Simulation summary

[Ga(OH)3(H2O)2] in aqueous solution, trigonal bipyramidal, S = 0 | ωB97M-V/SMD//B3LYP-D4 with no outer waters | net atomic charge of gallium from intrinsic atomic orbitals 1.33 e | IAO charge per coordinated OH group (avg.) -0.57 e | ⟨q_IAO⟩ of the H₂O ligands 0.19 e | most positive H atomic charge (IAO) 0.437 e
H-covered Si(001)-2×1, reaction SiHCl3(g) + H* → SiHCl2* + HCl(g) (exchange with a surface group; the two bonds swap partners) at a surface Si atom, 2.36 nm² cell | r2SCAN+rVV10 (remark: not checked against measurements) | E_ads of the unreacted molecule (negative = bound) -0.30 eV | energy of the separated products relative to the separated reactants 0.60 eV | energy of the adsorbed products relative to the separated reactants, before desorption 0.45 eV | desorption energy of the gaseous product 0.15 eV
•Ga≡N3 defect near the interface of SiO2 on polar-face GaN, 0.7 Å into the GaN from interface 1, the Ga face, (0001), of GaN against SiO2, total charge 0, reaction: Ga-H + H′2 → Ga-H′ + HH′ | r2SCAN+rVV10 (remark: one path at one site in one model; an end point may not be fully relaxed; not checked against measurements) | initial state (IS) energy with the noninteracting neutral passivated defect and H2 gas molecule as the reference 0.39 eV
Ag2Sr3 (space group R-3), relaxed using the r2SCAN functional | r2SCAN with spin–orbit coupling + Boltzmann transport with a constant mean free path (remark: the same calculation in r2SCAN missed its lab check) | n_H(295 K) from the magnitude of the mean Hall coefficient 10.6 ×10²² cm⁻³ | Hall mobility per nanometre of carrier mean free path (T = 295 K) 0.189 cm2/V·s
(Al, Mo) co-doped rutile TiO2 with 2 Al and 1 Mo on Ti sites in 8 formula units, T = 0 K, single domain, strain fixed at the zero-stress geometry, most favorable configuration found, SG Imm2, ideal rutile cell axes, a ≤ b | r2SCAN+rVV10 with PBEsol's Born charges and ε∞ (remark: this method missed its lab check; the cell is polar, so this may be a frozen ferroelectric's response; undoped rutile TiO2 comes out much too soft) | ⟨ε_s⟩ 36.8 | static relative permittivity along the a axis 32.6 | b-axis static dielectric constant 32.6 | c-axis static κ 45.0
2H-Se2W (space group P6_3/mmc), O_{Se}–O_{Se} center, 2H polytype, at the measured lattice, charge 0, atom: O with 3 W at 2.07 Å and 1 O at 2.35 Å, part of the defect | HSE06 ΔSCF on r2SCAN geometries (remark: such values missed their lab check) | O 1s BE shift referenced to the oxygen-on-selenium defect with charge 0 -0.02 eV
Al3Nb (space group I4/mmm), Cu_{Al} defect, D0_22-ordered, aluminum site at Wyckoff 2b | r²SCAN (remark: not checked against measurements) | relative formation energy of Cu (most stable site = 0) under extreme Al-rich conditions, at which a native defect forms at no energy cost 1.48 eV | relative formation energy of Cu (most stable site = 0) under extreme Nb-rich conditions, at which a native defect forms at no energy cost 0.23 eV | formation energy above that of the most favorable Cu site, for chemical potentials at the middle of their allowed range 0.23 eV
amorphous InGaZnO4 (a-InGaZnO4), O atom (bonded to 1 In, 1 Ga and 1 Zn; to 2 In, 1 Ga and 1 Zn without the defect; 2.34 Å from the defect) at an O vacancy holding one H (charge +1; as H on metal; the missing O was bonded to 1 In, 1 Ga and 2 Zn; nearest metals Ga at 1.9 Å, In at 2.3 Å, Zn at 2.6 Å, Zn at 3.1 Å and In at 3.6 Å) | LAK on r2SCAN geometries (remark: such values missed their lab check; a learned potential made the glass; includes a lasting rearrangement of the glass) | nuclear quadrupole coupling constant C_Q of ¹⁷O 5.32 MHz
adsorbed CH3CH(CH3)O layer on the Si-terminated (210) surface of TiSi (lattice constants b < c < a), periodic surface cell of 0.97 square nanometres | optB88-vdW//rev-vdW-DF2 (remark: not checked against measurements) | adlayer energy of formation normalized per adsorbate, 1.0 adsorbates per nm², reference gases CH4, H2O and H2 0.54 eV | adlayer energy of formation normalized per adsorbate, 2.1 adsorbates per nm², reference gases CH4, H2O and H2 0.46 eV | adlayer energy of formation normalized per adsorbate, 3.1 adsorbates per nm², reference gases CH4, H2O and H2 0.46 eV | adlayer energy of formation normalized per adsorbate, 4.1 adsorbates per nm², reference gases CH4, H2O and H2 0.47 eV | adlayer energy of formation normalized per adsorbate, 5.1 adsorbates per nm², reference gases CH4, H2O and H2 0.79 eV
CHCHC adsorbed on the Al/Sc termination of Al3Sc(111) | r2SCAN+rVV10//rev-vdW-DF2 (remark: the same calculation in rev-vdW-DF2 missed its lab check) | ΔE_form (ref. CH4(g) and H2(g)) 4.05 eV
amorphous In-Ga-Zn-O (In:Ga:Zn = 2:2:1), O atom (bonded to 4 In; 3.02 Å from the defect) at interstitial H (charge -1; as a hydroxyl; nearest metals In at 2.6 Å, Ga at 2.7 Å, In at 2.8 Å, In at 2.9 Å and In at 2.9 Å) | HSE06 on r2SCAN geometries (remark: such values missed their lab check; a learned potential made the glass; the structure isn't a minimum in HSE06; metals trap two of the electrons, and in HSE06 such forms are almost never as stable as charge +1; includes a lasting rearrangement of the glass) | nuclear quadrupole coupling constant C_Q of ¹⁷O 2.02 MHz
gas-phase dissociation W(vinyl)Cl5 → WCl5 + C2H3 | PBE0-D3(BJ)//ωB97X-D3(BJ) (remark: not checked against measurements) | dissociation energy at 0 K 1.41 eV